Relaxed structures from a DFT study of the reaction O-Zr(NEtMe)3* + H2 → O-ZrH(NEtMe)2* + HNEtMe (co-reactant's ligand exchange; following O-H* + Zr(NEtMe)4 → O-Zr(NEtMe)3* + HNEtMe; the grafted Zr is bonded to one O and one OH of the surface) on α-cristobalite SiO2(101) with 4.9 single silanols per nm²

They can include metastable forms, forms that only their symmetry keeps from distorting, and reference structures, such as a clean host or a free molecule. Many lattices were held, and may come from another functional. Learned potentials proposed many of the starting structures, and made any amorphous part.

A slab (9 C, 39 H, 3 N, 64 O, 32 Si and 1 Zr atoms), relaxed in r2SCAN+rVV10 with the first 40 atoms held:
148
Lattice="12.8567 0 0 -2.0524 12.6918 0 0 0 27.5" pbc="T T F"
H 7.08 2.814 6
H 3.353 5.987 6
H -0.375 9.16 6
H 8.755 12.333 6
H 1.73 0.184 6.474
H 10.859 3.357 6.474
H 7.132 6.53 6.474
H 3.405 9.703 6.474
O 5.86 1.102 7.332
O 2.133 4.275 7.332
O 11.262 7.448 7.332
O 7.535 10.621 7.332
Si 6.589 2.542 7.355
Si 2.862 5.715 7.355
Si -0.866 8.888 7.355
Si 8.264 12.061 7.355
Si 2.254 0.294 7.843
O 9.266 0.518 7.774
Si 11.383 3.467 7.843
O 5.539 3.691 7.774
Si 7.656 6.64 7.843
O 1.812 6.864 7.774
Si 3.929 9.813 7.843
O 10.942 10.037 7.774
O 0 2.816 7.898
O 9.129 5.989 7.898
O 5.402 9.162 7.898
O 1.675 12.335 7.898
Si 5.232 0.017 8.345
O 2.383 1.84 8.29
Si 1.505 3.19 8.345
O 11.512 5.013 8.29
Si 10.634 6.363 8.345
O 7.785 8.186 8.29
Si 6.907 9.536 8.345
O 4.058 11.358 8.29
O 7.806 2.577 8.414
O 4.078 5.75 8.414
O 0.351 8.923 8.414
O 9.48 12.096 8.414
Si 9.108 1.719 8.853
O 10.408 2.677 8.866
Si 5.379 4.893 8.852
O 6.68 5.85 8.866
Si 1.652 8.064 8.853
O 2.954 9.021 8.867
Si 10.78 11.238 8.852
O -0.775 12.194 8.867
O 5.223 0.684 9.813
O 1.528 3.826 9.827
O 10.66 7.004 9.825
O 6.914 10.186 9.825
O 1.469 7.463 10.342
O 10.571 10.657 10.344
O 8.935 1.139 10.355
O 5.196 4.316 10.351
O 9.2 5.338 11.237
O 5.472 8.512 11.233
O 1.724 11.708 11.213
Si 4.547 0.437 11.257
O 0.075 2.166 11.256
Si 0.863 3.584 11.273
Si 9.986 6.755 11.263
Si 6.258 9.926 11.271
O 3.553 1.646 11.644
O -0.157 4.798 11.596
O 8.963 7.958 11.597
O 5.231 11.116 11.65
Si 9.412 1.357 11.889
Si 5.668 4.533 11.885
Si 1.939 7.703 11.875
Si 11.077 10.852 11.873
O 7.138 3.917 12.147
O 3.408 7.088 12.148
O -0.313 10.225 12.08
O 10.877 0.747 12.17
O 2.064 9.271 12.208
O 5.754 0.463 12.342
O 9.518 2.923 12.265
O 5.797 6.101 12.253
O -1.661 12.418 12.253
Si 12.434 1.112 12.391
O 2.009 3.611 12.41
Si 8.684 4.3 12.378
O 11.142 6.776 12.397
Si 4.955 7.472 12.373
O 7.425 9.95 12.392
Si 1.228 10.653 12.359
Si -0.383 5.922 12.742
Si 8.746 9.084 12.743
Si 5.007 12.298 12.725
O 8.347 0.573 12.829
Si 3.34 2.769 12.807
O 4.616 3.771 12.841
O 0.881 6.928 12.83
O 10.021 10.071 12.827
O 8.916 4.982 13.843
O 5.195 8.159 13.836
O 1.506 11.304 13.783
O -0.172 1.772 13.862
H 6.115 8.155 14.142
H 0.749 1.77 14.169
O 3.02 2.126 14.245
H 9.828 4.947 14.169
O -0.728 5.207 14.167
O 8.389 8.369 14.166
O 4.629 11.672 14.201
H 6.129 1.699 14.28
H 8.769 7.498 14.33
H -0.302 4.362 14.353
H 4.907 10.768 14.407
H 3.721 1.73 14.871
H -1.148 10.53 15.034
H 1.903 0.119 15.327
H 10.489 11.782 15.318
C 6.04 1.855 15.354
H 5.878 2.933 15.492
Zr 2.414 11.712 15.532
H 7.003 1.603 15.822
H 2.006 8.934 15.762
C -1.534 11.238 15.771
N 4.932 1.076 15.915
H 3.61 8.194 15.867
C -0.435 12.204 16.198
C 2.932 8.909 16.354
N 3.52 10.239 16.422
H 10.929 10.67 16.618
H 5.49 9.548 16.656
N 0.763 11.554 16.718
H 4.192 3.607 16.786
H 1.225 0.222 16.947
H 5.254 11.281 16.894
H 2.777 2.564 16.96
C 4.805 10.298 17.093
C 4.654 1.535 17.292
H 2.66 8.515 17.343
C 3.771 2.777 17.36
H 4.164 0.729 17.848
H 5.611 1.733 17.802
H -0.169 10.105 17.966
C 0.566 10.92 18.002
H 3.66 3.108 18.397
H 1.51 10.502 18.361
C 4.736 10.084 18.603
H 0.208 11.645 18.753
H 4.323 9.104 18.852
H 5.734 10.146 19.045
H 4.105 10.848 19.067

A slab (6 C, 32 H, 2 N, 64 O, 32 Si and 1 Zr atoms), relaxed in r2SCAN+rVV10 with the first 40 atoms held:
137
Lattice="12.8567 0 0 -2.0524 12.6918 0 0 0 27.5" pbc="T T F"
H 7.08 2.814 6
H 3.353 5.987 6
H -0.375 9.16 6
H 8.755 12.333 6
H 1.73 0.184 6.474
H 10.859 3.357 6.474
H 7.132 6.53 6.474
H 3.405 9.703 6.474
O 5.86 1.102 7.332
O 2.133 4.275 7.332
O 11.262 7.448 7.332
O 7.535 10.621 7.332
Si 6.589 2.542 7.355
Si 2.862 5.715 7.355
Si -0.866 8.888 7.355
Si 8.264 12.061 7.355
Si 2.254 0.295 7.843
O 9.267 0.518 7.773
Si 11.383 3.467 7.843
O 5.539 3.691 7.773
Si 7.656 6.64 7.843
O 1.812 6.864 7.773
Si 3.929 9.813 7.843
O 10.941 10.037 7.773
O 0 2.816 7.898
O 9.129 5.989 7.898
O 5.402 9.162 7.898
O 1.675 12.335 7.898
Si 5.232 0.017 8.345
O 2.383 1.84 8.29
Si 1.505 3.19 8.345
O 11.512 5.013 8.29
Si 10.634 6.363 8.345
O 7.785 8.186 8.29
Si 6.907 9.536 8.345
O 4.058 11.358 8.29
O 7.806 2.577 8.414
O 4.078 5.75 8.414
O 0.351 8.923 8.414
O 9.481 12.096 8.414
Si 9.107 1.72 8.855
O 10.408 2.676 8.866
Si 5.379 4.893 8.85
O 6.681 5.851 8.864
Si 1.651 8.062 8.85
O 2.952 9.022 8.865
Si 10.779 11.238 8.853
O -0.774 12.192 8.866
O 5.224 0.664 9.824
O 1.527 3.823 9.829
O 10.666 7.013 9.819
O 6.915 10.19 9.823
O 5.201 4.317 10.347
O 1.47 7.439 10.33
O 10.561 10.664 10.347
O 8.93 1.15 10.36
O 9.218 5.335 11.217
O 5.446 8.539 11.23
Si 4.552 0.445 11.275
O 0.093 2.151 11.26
Si 0.865 3.578 11.276
Si 9.993 6.757 11.256
Si 6.252 9.943 11.268
O 1.71 11.725 11.265
O 3.568 1.671 11.635
O -0.166 4.782 11.601
O 8.959 7.953 11.588
O 5.243 11.15 11.64
Si 9.413 1.367 11.894
Si 5.685 4.552 11.876
Si 1.941 7.684 11.861
Si 11.065 10.844 11.877
O 7.153 3.932 12.131
O 3.413 7.078 12.143
O -0.327 10.207 12.067
O 10.879 0.749 12.156
O 5.818 6.124 12.224
O 2.063 9.258 12.166
O 9.529 2.931 12.273
O -1.665 12.406 12.276
O 5.748 0.477 12.371
Si 12.434 1.106 12.395
O 2.013 3.62 12.413
Si 8.698 4.312 12.37
O 11.148 6.78 12.389
Si 4.956 7.481 12.364
O 7.418 9.946 12.39
Si 1.213 10.623 12.361
Si -0.385 5.916 12.74
Si 8.736 9.072 12.739
Si 5.01 12.318 12.732
O 8.351 0.589 12.844
Si 3.359 2.798 12.793
O 4.627 3.804 12.836
O 0.887 6.914 12.821
O 10.011 10.061 12.831
O 8.927 5.022 13.822
O 5.195 8.157 13.832
O 1.47 11.198 13.825
O -0.192 1.777 13.864
H 6.112 8.132 14.146
H 0.716 1.755 14.201
O 3.054 2.153 14.241
H 9.833 4.976 14.163
O -0.732 5.211 14.169
O 8.378 8.341 14.153
O 4.636 11.645 14.192
H -0.33 4.352 14.346
H 8.719 7.446 14.282
H 5.011 10.78 14.408
H 3.785 1.711 14.75
H 2.683 8.495 14.816
H -1.044 10.504 15.161
H 1.941 0.133 15.262
H 10.554 11.732 15.379
H 4.864 0.867 15.479
Zr 2.455 11.664 15.489
C 2.418 8.328 15.865
C -1.441 11.252 15.854
H 2.327 7.25 16.014
H 1.437 8.779 16.053
C -0.37 12.287 16.183
H 4.447 8.44 16.584
N 3.576 10.352 16.565
H 11.057 10.736 16.747
N 0.856 11.716 16.739
C 3.476 8.926 16.776
H 1.28 0.353 16.875
H 5.589 10.711 17.155
H 4.533 12.126 17.166
C 4.559 11.04 17.37
H 3.228 8.717 17.832
H -0.034 10.363 18.114
C 0.687 11.192 18.078
H 4.382 10.912 18.449
H 1.641 10.815 18.455
H 0.328 11.969 18.769

A slab (6 C, 32 H, 2 N, 64 O, 32 Si and 1 Zr atoms), relaxed in r2SCAN+rVV10 with the first 40 atoms held:
137
Lattice="12.8567 0 0 -2.0524 12.6918 0 0 0 27.5" pbc="T T F"
H 7.08 2.814 6
H 3.353 5.987 6
H -0.375 9.16 6
H 8.755 12.333 6
H 1.73 0.184 6.474
H 10.859 3.357 6.474
H 7.132 6.53 6.474
H 3.405 9.703 6.474
O 5.86 1.102 7.332
O 2.133 4.275 7.332
O 11.262 7.448 7.332
O 7.535 10.621 7.332
Si 6.589 2.542 7.355
Si 2.862 5.715 7.355
Si -0.866 8.888 7.355
Si 8.264 12.061 7.355
Si 2.254 0.295 7.843
O 9.267 0.518 7.773
Si 11.383 3.467 7.843
O 5.539 3.691 7.773
Si 7.656 6.64 7.843
O 1.812 6.864 7.773
Si 3.929 9.813 7.843
O 10.941 10.037 7.773
O 0 2.816 7.898
O 9.129 5.989 7.898
O 5.402 9.162 7.898
O 1.675 12.335 7.898
Si 5.232 0.017 8.345
O 2.383 1.84 8.29
Si 1.505 3.19 8.345
O 11.512 5.013 8.29
Si 10.634 6.363 8.345
O 7.785 8.186 8.29
Si 6.907 9.536 8.345
O 4.058 11.358 8.29
O 7.806 2.577 8.414
O 4.078 5.75 8.414
O 0.351 8.923 8.414
O 9.481 12.096 8.414
Si 9.107 1.72 8.854
O 10.408 2.676 8.866
Si 5.379 4.893 8.851
O 6.681 5.851 8.864
Si 1.651 8.062 8.851
O 2.952 9.022 8.866
Si 10.778 11.237 8.853
O -0.774 12.191 8.866
O 5.224 0.664 9.824
O 1.528 3.825 9.827
O 10.666 7.013 9.82
O 6.915 10.19 9.823
O 5.2 4.317 10.348
O 1.47 7.444 10.332
O 10.557 10.664 10.347
O 8.931 1.15 10.36
O 9.212 5.34 11.22
O 5.449 8.541 11.235
Si 4.553 0.445 11.275
O 0.094 2.151 11.253
Si 0.865 3.578 11.273
Si 9.993 6.76 11.257
Si 6.254 9.945 11.269
O 1.716 11.723 11.271
O 3.567 1.67 11.632
O -0.167 4.781 11.599
O 8.965 7.96 11.588
O 5.245 11.154 11.64
Si 9.415 1.369 11.894
Si 5.682 4.55 11.877
Si 1.94 7.685 11.864
Si 11.066 10.846 11.876
O 7.15 3.932 12.133
O 3.413 7.08 12.145
O -0.326 10.208 12.061
O 10.88 0.753 12.157
O 5.815 6.123 12.226
O 2.061 9.257 12.178
O 9.529 2.935 12.27
O -1.664 12.408 12.273
O 5.75 0.482 12.37
Si 12.436 1.108 12.391
O 2.011 3.619 12.412
Si 8.695 4.313 12.37
O 11.148 6.778 12.39
Si 4.956 7.481 12.367
O 7.421 9.951 12.39
Si 1.211 10.623 12.366
Si -0.385 5.913 12.739
Si 8.739 9.078 12.74
Si 5.011 12.322 12.732
O 8.352 0.592 12.844
Si 3.356 2.795 12.792
O 4.625 3.801 12.837
O 0.887 6.91 12.822
O 10.015 10.067 12.837
O 8.926 5.02 13.824
O 5.195 8.155 13.836
O 1.458 11.2 13.832
O -0.183 1.785 13.857
H 6.113 8.132 14.147
H 0.727 1.764 14.19
O 3.048 2.144 14.237
H 9.833 4.974 14.163
O -0.731 5.204 14.167
O 8.378 8.344 14.152
O 4.634 11.646 14.189
H -0.33 4.344 14.34
H 8.722 7.451 14.282
H 5.006 10.778 14.401
H 3.784 1.7 14.74
H 2.679 8.459 14.871
H -0.247 12.609 15.215
H 4.877 0.879 15.449
Zr 2.45 11.68 15.486
C 2.455 8.295 15.93
H 2.408 7.217 16.095
H 1.466 8.716 16.144
C -0.359 12.404 16.288
H -1.177 11.668 16.373
H 0.366 1.392 16.592
H 4.499 8.486 16.587
N 3.563 10.367 16.564
C 3.519 8.943 16.799
N 0.878 11.796 16.771
H 2.08 1.756 16.891
C 1.3 0.999 17.005
H 5.564 10.832 17.129
H 4.442 12.194 17.128
C 4.521 11.111 17.349
H 3.309 8.744 17.865
H 1.138 0.83 18.073
C 0.757 11.269 18.115
H -0.115 10.601 18.197
H 1.651 10.697 18.373
H 4.358 10.997 18.432
H 0.635 12.058 18.87

A slab (6 C, 32 H, 2 N, 64 O, 32 Si and 1 Zr atoms), relaxed in r2SCAN+rVV10 with the first 40 atoms held:
137
Lattice="12.8567 0 0 -2.0524 12.6918 0 0 0 27.5" pbc="T T F"
H 7.08 2.814 6
H 3.353 5.987 6
H -0.375 9.16 6
H 8.755 12.333 6
H 1.73 0.184 6.474
H 10.859 3.357 6.474
H 7.132 6.53 6.474
H 3.405 9.703 6.474
O 5.86 1.102 7.332
O 2.133 4.275 7.332
O 11.262 7.448 7.332
O 7.535 10.621 7.332
Si 6.589 2.542 7.355
Si 2.862 5.715 7.355
Si -0.866 8.888 7.355
Si 8.264 12.061 7.355
Si 2.254 0.295 7.843
O 9.267 0.518 7.773
Si 11.383 3.467 7.843
O 5.539 3.691 7.773
Si 7.656 6.64 7.843
O 1.812 6.864 7.773
Si 3.929 9.813 7.843
O 10.941 10.037 7.773
O 0 2.816 7.898
O 9.129 5.989 7.898
O 5.402 9.162 7.898
O 1.675 12.335 7.898
Si 5.232 0.017 8.345
O 2.383 1.84 8.29
Si 1.505 3.19 8.345
O 11.512 5.013 8.29
Si 10.634 6.363 8.345
O 7.785 8.186 8.29
Si 6.907 9.536 8.345
O 4.058 11.358 8.29
O 7.806 2.577 8.414
O 4.078 5.75 8.414
O 0.351 8.923 8.414
O 9.481 12.096 8.414
Si 5.38 4.895 8.85
Si 9.105 1.719 8.855
O 10.408 2.673 8.866
O 6.682 5.851 8.864
Si 1.651 8.063 8.852
O 2.952 9.022 8.865
Si 10.778 11.238 8.854
O -0.774 12.191 8.866
O 5.227 0.662 9.825
O 1.529 3.81 9.835
O 10.666 7.008 9.821
O 6.926 10.196 9.818
O 5.203 4.327 10.35
O 1.471 7.446 10.335
O 8.911 1.15 10.36
O 10.556 10.67 10.35
O 9.237 5.314 11.224
O 5.458 8.523 11.192
Si 4.551 0.434 11.272
O 0.082 2.139 11.262
Si 0.866 3.56 11.282
Si 10.002 6.743 11.261
Si 6.257 9.93 11.255
O 1.704 11.717 11.252
O 3.575 1.664 11.638
O -0.158 4.77 11.606
O 8.962 7.933 11.597
O 5.235 11.126 11.627
Si 9.393 1.347 11.896
Si 5.685 4.559 11.878
Si 1.942 7.686 11.866
Si 11.056 10.842 11.883
O 10.86 0.725 12.134
O 7.152 3.938 12.132
O 3.419 7.091 12.144
O -0.334 10.206 12.066
O 5.819 6.129 12.242
O 2.054 9.259 12.184
O 9.512 2.907 12.294
O -1.679 12.402 12.299
O 5.742 0.447 12.374
Si 12.409 1.097 12.393
O 2.006 3.588 12.427
Si 8.7 4.3 12.377
O 11.16 6.772 12.39
Si 4.964 7.493 12.351
O 7.418 9.931 12.381
Si 1.204 10.625 12.358
Si -0.375 5.905 12.744
Si 8.734 9.059 12.74
Si 5 12.28 12.732
O 8.338 0.556 12.846
Si 3.369 2.789 12.799
O 4.623 3.811 12.83
O 0.896 6.902 12.824
O 10.007 10.05 12.834
O 8.929 5.014 13.828
O 5.218 8.218 13.794
O 1.452 11.224 13.815
O -0.254 1.783 13.861
H 6.134 8.179 14.114
H 9.834 4.968 14.171
O -0.724 5.197 14.171
O 8.369 8.334 14.156
O 4.629 11.557 14.174
H 0.628 1.712 14.252
O 3.108 2.142 14.254
H -0.337 4.33 14.337
H 8.702 7.437 14.286
H 4.904 10.632 14.271
H 3.879 1.751 14.746
H 1.791 0.102 15.017
H 2.731 8.002 15.084
H 5.058 0.922 15.35
H -1.033 10.469 15.36
Zr 2.45 11.768 15.444
H 10.478 11.612 15.493
C -1.446 11.284 15.962
C -0.451 12.438 16.035
C 2.879 7.866 16.158
H 3.908 7.535 16.311
H 5.318 9.389 16.437
H 2.214 7.067 16.498
N 3.396 10.304 16.517
H 1.161 0.592 16.59
N 0.831 12.076 16.636
H 1.522 9.424 16.743
H 5.314 11.137 16.727
C 2.576 9.159 16.907
C 4.777 10.207 16.939
H -1.691 10.891 16.952
H 2.682 8.994 17.993
H 4.851 10.025 18.022
C 0.766 11.923 18.077
H 0.062 11.136 18.382
H 1.75 11.659 18.474
H 2.498 0.166 18.56

A slab (6 C, 32 H, 2 N, 64 O, 32 Si and 1 Zr atoms), relaxed in r2SCAN+rVV10 with the first 40 atoms held:
137
Lattice="12.8567 0 0 -2.0524 12.6918 0 0 0 27.5" pbc="T T F"
H 7.08 2.814 6
H 3.353 5.987 6
H -0.375 9.16 6
H 8.755 12.333 6
H 1.73 0.184 6.474
H 10.859 3.357 6.474
H 7.132 6.53 6.474
H 3.405 9.703 6.474
O 5.86 1.102 7.332
O 2.133 4.275 7.332
O 11.262 7.448 7.332
O 7.535 10.621 7.332
Si 6.589 2.542 7.355
Si 2.862 5.715 7.355
Si -0.866 8.888 7.355
Si 8.264 12.061 7.355
Si 2.254 0.294 7.843
O 9.266 0.518 7.774
Si 11.383 3.467 7.843
O 5.539 3.691 7.774
Si 7.656 6.64 7.843
O 1.812 6.864 7.774
Si 3.929 9.813 7.843
O 10.942 10.037 7.774
O 0 2.816 7.898
O 9.129 5.989 7.898
O 5.402 9.162 7.898
O 1.675 12.335 7.898
Si 5.232 0.017 8.345
O 2.383 1.84 8.29
Si 1.505 3.19 8.345
O 11.512 5.013 8.29
Si 10.634 6.363 8.345
O 7.785 8.186 8.29
Si 6.907 9.536 8.345
O 4.058 11.358 8.29
O 7.806 2.577 8.414
O 4.078 5.75 8.414
O 0.351 8.923 8.414
O 9.48 12.096 8.414
Si 9.107 1.719 8.855
O 10.409 2.675 8.866
Si 5.38 4.894 8.85
O 6.681 5.852 8.865
Si 1.652 8.063 8.85
O 2.953 9.022 8.867
Si 10.779 11.238 8.852
O -0.774 12.192 8.867
O 5.226 0.668 9.822
O 1.527 3.821 9.831
O 10.664 7.013 9.82
O 6.918 10.19 9.823
O 5.202 4.319 10.348
O 1.471 7.443 10.331
O 10.559 10.662 10.345
O 8.928 1.144 10.358
O 9.218 5.339 11.227
O 5.451 8.54 11.233
Si 4.553 0.449 11.272
O 0.086 2.16 11.269
Si 0.866 3.582 11.28
Si 9.993 6.761 11.26
Si 6.254 9.945 11.268
O 1.711 11.729 11.258
O 3.569 1.673 11.635
O -0.156 4.793 11.605
O 8.962 7.958 11.596
O 5.243 11.152 11.635
Si 9.413 1.362 11.89
Si 5.686 4.554 11.877
Si 1.945 7.692 11.86
Si 11.069 10.847 11.872
O 7.153 3.934 12.135
O 3.415 7.083 12.144
O -0.324 10.207 12.059
O 10.877 0.74 12.153
O 5.818 6.126 12.228
O 2.069 9.266 12.164
O 9.53 2.927 12.265
O -1.659 12.41 12.264
O 5.75 0.479 12.368
Si 12.431 1.103 12.394
O 2.014 3.619 12.418
Si 8.7 4.308 12.373
O 11.15 6.786 12.391
Si 4.958 7.483 12.367
O 7.42 9.953 12.391
Si 1.214 10.628 12.354
Si -0.38 5.928 12.743
Si 8.738 9.083 12.743
Si 5.009 12.317 12.73
O 8.351 0.587 12.843
Si 3.362 2.799 12.795
O 4.628 3.807 12.836
O 0.889 6.927 12.825
O 10.015 10.07 12.831
O 8.934 5 13.832
O 5.194 8.16 13.835
O 1.466 11.208 13.817
O -0.203 1.758 13.871
H 0.703 1.734 14.212
O 3.065 2.153 14.244
H 9.842 4.956 14.166
O -0.729 5.227 14.173
H 6.11 8.135 14.151
O 8.378 8.365 14.163
O 4.633 11.639 14.186
H 8.758 7.493 14.325
H -0.288 4.395 14.38
H 4.995 10.767 14.391
H 3.802 1.719 14.753
H 2.652 8.452 14.891
H 1.926 0.144 15.223
H -1.078 10.525 15.194
H 10.53 11.766 15.397
H 4.878 0.881 15.477
Zr 2.443 11.683 15.482
C -1.463 11.293 15.872
C 2.438 8.294 15.952
H 2.394 7.216 16.123
H 1.45 8.714 16.172
C -0.383 12.33 16.162
H 4.487 8.488 16.595
N 3.552 10.369 16.559
N 0.843 11.769 16.728
H 1.276 0.419 16.834
C 3.508 8.948 16.809
H 11.044 10.802 16.783
H 5.556 10.878 17.082
H 4.403 12.211 17.116
C 4.511 11.128 17.326
H 3.305 8.762 17.878
C 0.688 11.297 18.088
H -0.039 10.476 18.165
H 4.372 11.003 18.41
H 1.643 10.928 18.468
H 0.343 12.103 18.753

A slab (6 C, 32 H, 2 N, 64 O, 32 Si and 1 Zr atoms), relaxed in r2SCAN+rVV10 with the first 40 atoms held:
137
Lattice="12.8567 0 0 -2.0524 12.6918 0 0 0 27.5" pbc="T T F"
H 7.08 2.814 6
H 3.353 5.987 6
H -0.375 9.16 6
H 8.755 12.333 6
H 1.73 0.184 6.474
H 10.859 3.357 6.474
H 7.132 6.53 6.474
H 3.405 9.703 6.474
O 5.86 1.102 7.332
O 2.133 4.275 7.332
O 11.262 7.448 7.332
O 7.535 10.621 7.332
Si 6.589 2.542 7.355
Si 2.862 5.715 7.355
Si -0.866 8.888 7.355
Si 8.264 12.061 7.355
Si 2.254 0.294 7.843
O 9.266 0.518 7.774
Si 11.383 3.467 7.843
O 5.539 3.691 7.774
Si 7.656 6.64 7.843
O 1.812 6.864 7.774
Si 3.929 9.813 7.843
O 10.942 10.037 7.774
O 0 2.816 7.898
O 9.129 5.989 7.898
O 5.402 9.162 7.898
O 1.675 12.335 7.898
Si 5.232 0.017 8.345
O 2.383 1.84 8.29
Si 1.505 3.19 8.345
O 11.512 5.013 8.29
Si 10.634 6.363 8.345
O 7.785 8.186 8.29
Si 6.907 9.536 8.345
O 4.058 11.358 8.29
O 7.806 2.577 8.414
O 4.078 5.75 8.414
O 0.351 8.923 8.414
O 9.48 12.096 8.414
Si 5.38 4.892 8.847
Si 9.107 1.72 8.853
O 10.409 2.676 8.866
O 6.68 5.851 8.865
Si 1.651 8.063 8.854
O 2.952 9.022 8.866
Si 10.778 11.238 8.851
O -0.774 12.191 8.868
O 5.235 0.667 9.82
O 1.542 3.818 9.832
O 10.678 7.013 9.818
O 6.885 10.195 9.827
O 5.204 4.284 10.332
O 1.475 7.451 10.34
O 10.548 10.662 10.342
O 8.93 1.147 10.355
O 0.115 2.13 11.246
O 9.239 5.326 11.21
Si 4.588 0.423 11.276
Si 0.884 3.556 11.277
Si 10.014 6.748 11.258
O 5.478 8.527 11.261
Si 6.265 9.941 11.296
O 1.768 11.692 11.262
O 3.574 1.628 11.64
O -0.144 4.756 11.613
O 8.983 7.939 11.601
O 5.249 11.123 11.733
Si 9.432 1.362 11.881
Si 5.712 4.521 11.851
Si 1.964 7.667 11.871
Si 11.083 10.83 11.862
O -0.304 10.192 12.006
O 10.895 0.726 12.122
O 7.18 3.899 12.103
O 3.434 7.05 12.128
O 5.842 6.091 12.18
O 2.076 9.235 12.218
O 9.572 2.927 12.257
Si 1.225 10.607 12.35
O -1.642 12.39 12.271
O 5.784 0.488 12.364
Si 12.446 1.083 12.374
O 2.031 3.581 12.422
Si 8.721 4.294 12.354
O 11.175 6.763 12.385
Si 4.981 7.445 12.367
O 7.467 9.949 12.377
Si -0.364 5.896 12.745
Si 8.768 9.067 12.745
O 8.375 0.61 12.846
Si 3.388 2.774 12.774
O 4.66 3.77 12.822
O 0.914 6.885 12.831
O 10.056 10.042 12.837
Si 5.035 12.324 12.792
O -0.195 1.764 13.844
O 8.929 4.997 13.813
O 1.413 11.209 13.817
O 5.203 8.042 13.858
H 6.119 8.205 14.125
H 0.698 1.69 14.208
O 3.111 2.136 14.245
H 9.833 4.958 14.16
O -0.719 5.191 14.173
O 8.414 8.346 14.164
H -0.333 4.324 14.341
H 8.715 7.436 14.278
O 4.726 11.718 14.281
H 3.852 1.75 14.73
H 4.466 12.419 14.933
H -1.254 10.926 15.08
H 1.956 7.89 15.418
H 3.651 7.419 15.625
Zr 2.388 11.136 15.552
H 10.68 12.347 15.597
H 2.278 0.17 15.683
H 5.287 0.178 15.903
C -1.476 11.577 15.93
C 2.833 8.005 16.063
N 3.182 9.403 16.164
H 5.283 9.365 16.273
C -0.192 12.206 16.462
H 10.876 10.98 16.693
C 4.417 9.735 16.844
H 4.53 10.844 16.829
N 0.831 11.233 16.842
H 2.579 7.574 17.042
H 1.639 0.172 17.319
H -0.436 9.856 17.845
C 0.477 10.446 18.004
H 1.284 9.751 18.241
C 4.498 9.274 18.294
H 4.475 8.183 18.357
H 5.43 9.614 18.75
H 3.663 9.669 18.879
H 0.304 11.089 18.881
